DFT results

Compound; Symmetry; Theory; Result
LaRh₂As₂; P4/nmm, No. 129; DFT (r2SCAN); enthalpy of formation -1.07 eV atom⁻¹
Sb(0001) on CaTiO3(001) (orthorhombic perovskite structure); -; r2SCAN+rVV10 with HSE06 band edges; electron barrier height 0.822 eV